Formula & Symmetry & System & Method & Remark & Result \\
\hline
amorphous Al$_2$O$_3$ film on amorphous In$_3$GaZn$_2$O$_8$ & - & O vacancy (charge 0; 5.2 Å into the amorphous Al2O3 from the interface; nearest its centre are Al at 1.6 Å, Al at 2.0 Å and Al at 2.1 Å) in a stack & PBEsol on HSE06 geometries & atoms' shifts narrowly missed their lab check; one small model of the interface & initial-state O 1s core-level shift (CLS) in binding energy due to the defect for a single atom at 2.7 Å from its centre (higher in value of 2 inequivalent sites there) 0.24 eV; initial-state ΔBE(O 1s) due to the defect (single atom, lower ΔBE of 2 site types 2.8 Å from defect center) 0.00 eV; initial-state O 1s core-level shift (CLS) in binding energy due to the defect for a single atom at 2.8 Å from its centre (higher in value of 2 inequivalent sites there) 0.06 eV; initial-state O 1s binding energy shift due to the defect, for a single atom 2.9 Å from the defect centre 0.15 eV; initial-state O 1s binding energy shift due to the defect, for a single atom 3.0 Å from the defect centre 0.15 eV; initial-state O 1s binding energy shift due to the defect, for a single atom 3.1 Å from the defect centre 0.12 eV \\
elementary step CH$_3$CH$_2$CH* + * → CH$_3$CH$_2$C* + H* on Ir(100) & - & - & r2SCAN+rVV10//rev-vdW-DF2 & not checked against measurements & reaction energy at infinite separation of the adsorbed species -0.96 eV \\
C & Fd-3m & B on C's site next to Sn on C's site, charge 0, spin 1/2, about C3v symmetry, nucleus: C with 4 C at 1.52 to 1.55 Å, 2.21 Å from the atom with the most spin, mean of 3 alike & r2SCAN on HSE06 geometries & - & ∫(ρ↑ − ρ↓) dV over the atom's Voronoi cell 0.043 electrons \\
pristine monoclinic HfO$_2$(001) & - & O atom (bonded to C, and to Hf of the surface) of intact adsorbed HCOOH, surface coverage 0.95 nm⁻² & r2SCAN+rVV10 & the surface is metastable, as it has a lower form; at best metastable, as a reacted form is lower; a bond of the surface opens & O-C bond distance 1.34 Å; O(adsorbate)-Hf(surface) bond distance 1.99 Å; vertical position with respect to the top non-H surface atom prior to adsorption 0.5 Å \\
hydroxylated bixbyite In2O3(111), with 3.4 bridging OH per nm² & - & etch step *In + *OH + HF(g) + H2O(g) → *In-F + H2O(g) + H2O(g) (HF turning OH into H2O, with H2O as the proton's relay), 1.78 nm² cell & HSE06-D3(BJ)//r2SCAN+rVV10 & not checked against measurements; includes a rearrangement after desorption & ΔE for desorbing both volatile reaction products 1.86 eV \\
amorphous indium zinc oxide with an atomic In:Zn ratio of 1:2 & - & Zn atom (bonded to 4 O; 3.97 Å from the defect) at an O vacancy with one H 2.6 Å away (charge -1; as H on metal; the missing O was bonded to 2 In and 1 Zn; the metals nearest to the vacant site are Zn at 1.7 Å, In at 1.7 Å, In at 1.9 Å, In at 3.2 Å and Zn at 3.7 Å) & HSE06 on r2SCAN geometries & such values missed their lab check; a learned potential made the glass; metals trap two of the electrons, and in HSE06 such forms are almost never as stable as charge +1 & ⁶⁷Zn quadrupolar coupling constant C_Q 17.0 MHz \\
AlN (wurtzite), In content 16.7% and La content 16.7% of cation sites & - & stress-free, Al$_{32}$In$_8$La$_8$N$_{48}$ SQS supercell, one configuration & DFT (LDA) & - & c-axis longitudinal acoustic velocity with piezoelectric stiffening 7.65 km s⁻¹ \\
wurtzite AlN & P63mc & Ge on Al's site next to a vacancy of N, net spin 1 μB at charge -1 and 0 μB at charge -2, in a metastable form at charge -1 & HISS & one charge is never the lowest (negative U); such values missed their lab check & emission FWHM at 0 K for electron capture in charge state -1 0.50 eV; emission FWHM at 0 K for hole capture in charge state -2 0.47 eV \\
Ru(Me-amd)2(CO)2 adsorbed on Al-terminated RuAl(100) precovered with 4.3 C2H5 per nm² & - & 1.61 nm² cell, Me-amd: N,N'-dimethylacetamidinate & RPBE//rev-vdW-DF2 & the same calculation in rev-vdW-DF2 missed its lab check on clean surfaces; it binds differently on the clean surface & weakening of adsorption relative to the clean surface (positive if weaker) 0.88 eV \\
amorphous mixed oxide of indium, gallium and zinc in the atomic proportions 3:2:1 & - & Zn atom (bonded to 4 O at 1.94 to 2.02 Å), defect-free quenched configuration #7 & r2SCAN with semicore states & such values missed their lab check; a learned potential made the glass & ⁶⁷Zn quadrupolar coupling constant C_Q 14.5 MHz \\
Nb$_2$N & P$\bar{3}$1m & vacancy-assisted Au migration, substitutional on the Nb site, paired with V_Nb & optB86b-vdW on r2SCAN geometries & not checked against measurements & solute–vacancy binding energy (positive = attractive) 0.59 eV \\
monoclinic ZrO2 & P21/c & Ga on Zr's site next to a vacancy of O, charge +2, spin 1/2, on the O site with 3 Zr at a mean 2.09 Å, about C1 symmetry, nucleus: Zr with 7 O at 2.03 to 2.68 Å, 2.68 Å from the atom with the most spin & DD-PBE0 on HSE06 geometries & the isotropic part lacks core polarization & ⁹¹Zr anisotropic hyperfine coupling constant b (A∥ = a + 2b) 0.18 MHz \\
bare β-Ga2O3(010) & - & surface O atom (bonded to 2 Ga, and to Si of the adsorbate; level with the adsorbate-free surface's top heavy atom) beside reacted SiH4 (split into SiH3 (on O) and H (on Ga)), coverage 0.73 per nm² & r2SCAN+rVV10 & the surface is metastable, as it has a lower form; other products may be lower & shortest O–Ga bond length 1.96 Å; d$_{max}$(O–Ga) 1.99 Å; d(O–Si_ads) 1.67 Å \\
Sn diffusion along the Σ7 (21-30)[0001] symmetric tilt grain boundary in hcp Ru & - & - & RPBE & the same calculation in r2SCAN missed its lab check & ΔE for moving the solute from its most stable bulk Ru site to the segregation site (negative = downhill) -1.50 eV \\
gaseous MoCl2(OMe) & - & name: dichloro(methoxo)molybdenum & binary-encounter-Bethe (BEB) theory on G0W0 levels//ωB97X-D3(BJ) & not checked against measurements & k$_{ion}$ (Maxwellian electrons, k$_{BT}$ = 2 eV) 4.8e-16 m³/s; k$_{ion}$ (Maxwellian electrons, k$_{BT}$ = 3 eV) 3.8e-15 m³/s; k$_{ion}$ (Maxwellian electrons, k$_{BT}$ = 5 eV) 2.4e-14 m³/s; k$_{ion}$ (Maxwellian electrons, k$_{BT}$ = 10 eV) 1.2e-13 m³/s \\
ZnInGaO$_4$ & R3m & B incorporated on the In sublattice (B$_{In}$), ordered structure, neutral defect, B relaxed off-site, resembling an interstitial–vacancy pair, defect concentration 1×10²⁰ cm⁻³ & r2SCAN + T-matrix and Boltzmann transport & this method missed its lab check; the real, disordered material conducts heat much less well & phonon thermal conductivity parallel to the c-axis at room temperature 13.5 W/m·K \\
RuSi & Pm$\bar{3}$m & Au solute, rich limits from the elemental reference phases or the onset of spontaneous vacancy formation, neglecting secondary compound phases & PBEsol on r2SCAN geometries & the same calculation in r2SCAN missed its lab check; may not be converged with the cell's size; this route is in doubt & equilibrium E$_a$ for Ru-vacancy-assisted diffusion from the ground-state site, Ru-rich 6.00 eV; equilibrium E$_a$ for Si-vacancy-assisted diffusion from the ground-state site, Ru-rich 2.44 eV; equilibrium E$_a$ for Ru-vacancy-assisted diffusion from the ground-state site, Si-rich 3.99 eV; equilibrium E$_a$ for Si-vacancy-assisted diffusion from the ground-state site, Si-rich 4.11 eV \\
monoclinic (P21/c) HfO2 with Sc on 6.25% of the cation sites and compensating vacancies on 1.56% of the O sites & - & clamped to the polar phase's (001) plane at -1% biaxial strain, in its own lowest orientation, one quasi-random Hf30Sc2O63 cell & HSE06 on r2SCAN+rVV10 geometries & not checked against measurements & total energy relative to the ferroelectric orthorhombic (Pca2_1) film -55.1 meV per formula unit \\
La/V co-doped tetragonal HfO$_2$ (P42/nmc) with 3.12% La and 3.12% V on the cation sites & - & stress-free, Hf$_{30}$LaVO$_{64}$ SQS supercell, one configuration & r2SCAN+rVV10 & this method missed its lab check; the tetragonal cell is distorted, and is tetragonal only on average; linear only in small fields & tr(ε^S)/3 (static, relative) 35.1; smallest principal component of the clamped static dielectric tensor 19.5; intermediate principal clamped static permittivity ε^S 35.4; largest eigenvalue of the static dielectric tensor at fixed strain 50.6 \\
a shorted capacitor of polar (Pca21) ZrO2 (111) between Co(0001) electrodes & - & 6 cation planes thick, hcp Co strained to fit the film, abrupt single-domain model, polarization counted from cubic fluorite & PBEsol with a finer k-mesh on r2SCAN+rVV10 geometries & the same calculation in HSE06 missed its lab check; an electrode reconstructed & electron barrier height for polarization directed away from the interface 1.21 eV; electron barrier height for polarization directed toward the interface 1.24 eV; Φ$_p$ (P pointing away from the interface) 2.59 eV; depth of the valence-band maximum below the electrode Fermi level (P toward the interface) 2.57 eV \\
Si & - & As–N complex (As$_{Si}$–N$_{i}$), N↑ − N↓ equivalent to 0 μB at q = +2 and 1 μB at q = +1 & DFT (r2SCAN) & one charge is never the lowest (negative U); the pair isn't bound at some charges; one charge would lose its carrier to a band; such values missed their lab check & ΔE$_{rel}$ at q = +2, initial geometry q = +1 0.12 eV; Huang–Rhys factor S for relaxation in charge state +2 from the geometry of charge state +1 5.3; ħΩ (charge +2, +2/+1 configuration coordinate) 23 meV; ΔE$_{rel}$ at q = +1, initial geometry q = +2 0.09 eV; Huang–Rhys factor S for relaxation in charge state +1 from the geometry of charge state +2 3.8; ħΩ (charge +1, +2/+1 configuration coordinate) 25 meV \\
amorphous indium zinc oxide with an atomic In:Zn ratio of 1:1 & - & Zn atom (bonded to 4 O; 2.84 Å from the defect) at an O vacancy holding one H (charge -1; as H on metal; the missing O was bonded to 1 In and 2 Zn; nearest metals Zn at 1.7 Å, Zn at 1.9 Å, In at 2.1 Å, Zn at 3.3 Å and Zn at 3.5 Å) & HSE06 on r2SCAN geometries & such values missed their lab check; a learned potential made the glass; it may ionize in a larger cell; metals trap two of the electrons, and in HSE06 such forms are almost never as stable as charge +1 & ⁶⁷Zn quadrupolar coupling constant C_Q 17.0 MHz \\
aqueous reaction Ti(OSiH$_3$)$_2$(OH)-OSiH$_3$ + HCl (Ti–O cleavage, Ti silicate cluster model) & - & 3 additional explicit water molecules, 1 M preassociated etchant, incoming ligand binds to the metal first & r2SCAN-D4/SMD//B3LYP-D4 & this method missed its lab check; includes the metal's uptake of water; the metal may hold too few waters; forms with a further bridge, which can be much lower, were left out & Gibbs free energy of the reactant complex relative to the separated reactants at 25 °C -20.0 kJ/mol; ΔG of TS1 for Ti-Cl bond formation at 25 °C with respect to the separate reactants 29.7 kJ/mol; free energy at 25 °C of the intermediate with the bond unbroken and a new non-aqua ligand on the metal centre, relative to the isolated reactants 7.2 kJ/mol; ΔG of TS2 vs. separated reactants (Ti–O cleavage, 25 °C) 33.1 kJ/mol; free energy of the product complex with respect to the isolated reactants at 25 °C 10.1 kJ/mol \\
reaction Co(Me-amd)2(g) + 6 SiH2Cl2(g) → CoSi2(s) + 4 SiHCl3(g) + 2 C2H2(g) + 4 HCN(g) + 9 H2(g) & - & Me-amd: N,N'-dimethylacetamidinate & ωB97M(2) with measured sublimation enthalpies and rev-vdW-DF2's formation energy of the solid & the same calculation in ωB97M-V missed its lab check & heat of reaction at 298 K (ΔH) 7.18 eV \\